Computed values

Ta₄SeS₁₁ in #6, +2% biaxial strain in the (010) plane by r2SCAN+D3(BJ) → longest Se–X distance (X = first-shell neighbor) 2.636 angstrom, strain perpendicular to the (010) plane -0.489 %
Mo₂WAl₃O₁₂ in #12 by DFT (r2SCAN) → unit-cell edge length a 8.523 angstrom, lattice constant b 6.641 angstrom, cell parameter along the c axis 6.939 angstrom, mass density 5.985 g cm⁻³, average nearest-neighbor distance ⟨d_NN⟩ 1.882 angstrom, ∠(a, c) of the conventional cell 113.6 deg
Sr₂Au₂Bi in #65 by HSEsol → V/N 27.5 Å³ per atom
Hf₃Mn₂Pd in #123, +2% biaxial strain in the (110) plane by DFT (r2SCAN) → unit-cell edge length a 3.194 angstrom, cell parameter along the c axis 9.791 angstrom, mass density 12.51 g cm⁻³, average nearest-neighbor distance ⟨d_NN⟩ 2.698 angstrom, shortest Hf–neighbor distance in the first coordination shell 2.641 angstrom, longest Hf–X distance (X = first-shell neighbor) 3.194 angstrom
CuCo₂Sn₂ in #51 by PET-OMat-S (machine-learned potential) → bulk modulus B 129 GPa
La₆GeTe₃S₂ in #12, +1.2% uniaxial strain along [010] by DFT (LDA) → computed electronic band gap 0.00 eV
Ge₂SeTe, two-dimensional structure, -1.5% uniaxial strain along a shortest lattice vector by GW (G0W0@r2SCAN) → computed minimum direct energy gap 1.104 eV
C₄H₆As₁₀ in #14, at 0.5 GPa by r2SCAN+D3(BJ) → V/N 16.7 Å³ per atom
W₃ZrS₆Te₂ in #44, -2% uniaxial strain along [001] by r2SCAN+D3(BJ) → longest Te–X distance (X = first-shell neighbor) 2.733 angstrom, mean ε_trans 0.351 %
MgTi3Ir4 in R-3m by AM05 → computed electronic band gap 0.00 eV
VPd₆Au₂ in #12 by DFT-PBEsol → net magnetization 0.09 μ_B/atom
Ti2WAl2 in P4/mbm by DFT (r2SCAN) → bulk modulus B 152 GPa
Zr₅Rh₄Co in #123 by PET-OMat-S (machine-learned potential) → G_H 23.19 GPa, Young's modulus E in the Hill approximation 66.28 GPa, c11 164.0 GPa, c12 152.0 GPa, c13 141.2 GPa, c33 208.3 GPa
MoIr3Pt2 in C2/m by DFT-PBEsol (remark: without LO-TO splitting) → maximum zone-center phonon frequency (no LO-TO splitting) 216 cm^-1
Mg₂HfGeO₆ in #146, +2.4% uniaxial strain along [0001] by DFT (r2SCAN) → electron band mass 0.48 m_0
Ta₂WVTe₈ in #156 by SevenNet-0 (machine-learned potential) (remark: doubtful: it includes the strain energy of another functional's geometry) → formation energy -0.32 eV per atom